Simulation summary

Q: What does r2SCAN+D4 give for orthorhombic Li2TeI4 (Cmcm)?
A: The density is 4.08 g/cm³ and the energy above competing phases is 129 meV/atom.

Q: What does r2SCAN give for rhombohedral magnesium scandium tantalum oxide Mg2ScTaO6 (R3)?
A: The density is 5.58 g/cm³, the energy above competing phases is 17 meV/atom and the cohesive energy is 6.52 eV/atom.

Task: estimate the r2SCAN+U result for monoclinic rubidium iron oxide Rb2FeO3 (C2/m).
Answer: density 3.71 g/cm³ and energy above competing phases 119 meV/atom

Task: estimate the r2SCAN result for GeReF8 (P4/mmm).
Answer: density 5.59 g/cm³, energy above competing phases 68 meV/atom and cohesive energy 4.15 eV/atom